Calculated properties

Task: estimate the rev-vdW-DF2 result for the reaction Rh(acac)(cod)* → Rh(cyclo[CCH2CH2CHCHCH2CH2CH])(acac)* + H* on Rh(211) precovered with 11.2 B per nm² (1.78 nm² cell, acac: acetylacetonate, cod: 1,5-cyclooctadiene) (remark: this method missed its lab check on clean surfaces' barriers; the surface itself rearranges).
Answer: activation barrier from the adsorbed reactant 0.53 eV

Q: What does r2SCAN meta-GGA give for W [Pm-3n] (A15 structure, (001)[110] shear, all other stress components relaxed) (remark: the structure may change to another form before the highest stress; past the first instability in r2SCAN)?
A: The true shear stress (at 45.5% shear strain) is 22.1 GPa.

Task: estimate the r2SCAN meta-GGA result for an extra Ar atom in amorphous MoN (mean over cells, without zero-point energy) (remark: not checked against measurements; the glass itself settled at a site, which makes this unsure; a most stable site has a host atom moved to another place, and a lower one may have been missed; a site's energy may be too low, if the glass itself settled; a learned potential made the glass).
Answer: solution energy at the most stable site (per atom, from Ar gas) 3.49 eV

Task: estimate the PBE0-D3(BJ) on r2SCAN+rVV10 geometries result for the reaction B-N + HBr → B-Br + H-N of one molecule with one B-N bond in amorphous SiBCN (hydrogen content 8 at.%, cell composition Si28B24N54C8H10) (at one representative 1.43 Å bond, attacked B coordinated to 2 N and 1 C, leaving N coordinated to 2 B and 1 Si at 107° and 120° to that bond) (remark: the same calculation in r2SCAN+rVV10 missed its lab check on reaction energies; the glass is a bond-switching model; other bonds change too; this glass's gap and easiest reactions may be those of defects; the attacked bond doesn't fully break).
Answer: reaction energy (from the free gas and the empty glass, negative if favourable) 0.75 eV

Q: What does HSE06 hybrid DFT give for an As dangling bond (backed by two Ga and one As) with added OH near the interface of Al2O3 on As-terminated GaAs(001) (interface 2: GaAs(001)/Al2O3, lower GaAs face, As termination, 1.2 Å into GaAs) (remark: one site in one model; the passivant also bonds to other atoms)?
A: The net spin moment (charge state -1) is 1 μB and the largest Hirshfeld spin of one atom, on As (charge state -1) is 0.29 μB.

Q: What does LAK with a full core hole on r2SCAN geometries give for an O atom (neighbours Ga at 1.94 Å (which has 4 O), In at 2.13 Å (5 O), In at 2.17 Å (4 O), In at 2.24 Å (6 O)) in amorphous InGaZnO_x (In/Ga/Zn molar ratio 3/2/1) (no defects, quench #2, broadening = 1 eV, energy calibrated to expt. ZnO peak) (remark: not checked against measurements; a learned potential made the glass)?
A: The peak cross-section of the O K-edge absorption (1st of 3 peaks) is 0.91 Mb, the peak cross-section of the O K-edge absorption (2nd of 3 peaks) is 1.23 Mb and the peak cross-section of the O K-edge absorption (3rd of 3 peaks) is 0.36 Mb.

Task: estimate the RPBE//r2SCAN+rVV10 result for the reaction 1/2 F2(g) → F(surface) on initially clean Si(111)-(2×2) adatom–rest-atom surface after adsorption of 15.6 F atoms per nm² (A = 1.53 nm² per surface cell) (remark: r2SCAN+rVV10 missed its lab check on metals; a rebuilt layer, which a real surface needn't reach).
Answer: mean reaction energy (from zero up to this coverage) -3.99 eV and mean reaction energy (from 11.7 per nm² up to this coverage) -3.37 eV

Task: estimate the harmonic transition-state theory on r2SCAN+rVV10//rev-vdW-DF2 result for the reaction Hf(NH2)I3* + H* → Hf(NH2)I2* + HI* on Hf/N-terminated HfN(100) (remark: the same calculation in rev-vdW-DF2 missed its lab check on barriers; freeing the products takes more than this barrier; a reactant or product has no intact minimum).
Answer: log10 of the forward rate constant in s⁻¹ (200 °C, per site at unit coverages) -18.2, log10 of the forward rate constant in s⁻¹ (300 °C, per site at unit coverages) -12.6 and log10 of the forward rate constant in s⁻¹ (400 °C, per site at unit coverages) -8.7

Q: What does transition-state theory on RPBE give for a single Ti adatom on Ti(0001) under 3% of biaxial compression (remark: not checked against measurements; the clean slab's structure differs between functionals; the prefactor is assumed, and may be tenfold off; only a scale, as the barrier is under 3 kT)?
A: The rate per path of hopping in the easiest direction (250 °C) is 6.5e+11 s⁻¹ and the rate per path of hopping in the easiest direction (400 °C) is 1.6e+12 s⁻¹.

Q: What does DFT (PBEsol) give for the band of the antisymmetric Co-C stretch of CH bonded to two C and Co (one mode per cell) at the reacting site after the step CoCp(CO)2 → Co(C5H5)(CO)* + CO* on clean (110) surface of molybdenum (A_cell = 1.1 nm²) (remark: not checked against measurements; the product may have lower forms)?
A: The infrared intensity (per cell, field normal to the surface) is 0.1 km/mol.

Q: What does B3LYP-D4/C-PCM give for the oxidation of edge-site Si(OH)-H at its Si-H bond on a Si₁₀ cage cluster capped with H (a model of the silicon (100) surface) by H2O2 in the presence of HCl in water (1 mol dm⁻³ preassociated etchant, 3 further water molecules treated explicitly, oxidation in more than one elementary step) (remark: this method missed its lab check)?
A: The Gibbs energy rise at 25 °C (between the two points that set ωB97M-V's barrier) is 105.4 kJ/mol.

Task: estimate the RPBE on r2SCAN geometries result for Os hopping between interstitial positions in Si2Ti [Fddd] (lattice parameters a < b < c) (remark: not checked against measurements).
Answer: migration barrier (along [110]) 0.48 eV, migration barrier (in all three dimensions) 0.56 eV and solution energy at the highest saddle (against bulk Os) 3.19 eV